the study of a defect (r2SCAN, against HSE06's band edges) predicts that Ag in an interstitial position (Ag_i) in ordered ZnSn0.5Si0.5P2 (I-4) has a defect's formation energy in mid-gap, under the growth that favours it of 2.17 eV and an interstitial's formation energy in mid-gap, from its element of 2.17 eV.

the study of a defect (r2SCAN+rVV10, against HSE06's band edges) gives P on S's site in C5H7ON3S·3H2O (P-1) a defect's formation energy in mid-gap, under the growth that favours it of 4.45 eV.

HSE predicts that Ca4AsI5 (C2/m) has a volume of 37.4 Å³/atom.

r²SCAN predicts that LaCuSb2 (P4/nmm) has a bulk modulus of 70 GPa.

r2SCAN+rVV10 predicts that the (110) surface of Ti2SnO6 (P42/mnm) has an ionization energy of 7.88 eV.

r²SCAN gives RuTaO4 (Cmmm) a shear modulus of 85 GPa and a Young's modulus of 229 GPa.

r²SCAN gives CsBaPS4 (Pnma) a shear modulus of 10 GPa and a Young's modulus of 27 GPa.

BEEF-vdW, on RPBE's structures predicts that the (114) surface of HfNi2Al5 (I4/mmm) has an adsorption energy of Cl by BEEF-vdW of -1.72 eV.

r²SCAN gives Li4AlZrSi2O8(PO4) (Cc) an energy of formation of -2.85 eV/atom.

HSE gives K2TeBr2Cl4 (I4/m) a calculated least direct gap of 3.34 eV.

r²SCAN gives NaPO3NH3 (P6_3) a density of 2.31 g/cm³, an energy above competing phases of -19 meV/atom and a cohesive energy of 4.29 eV/atom.

r²SCAN predicts that the ordered PbZr0.75Ti0.25O3 (031) surface (Pm) has a surface energy of 0.97 J/m2.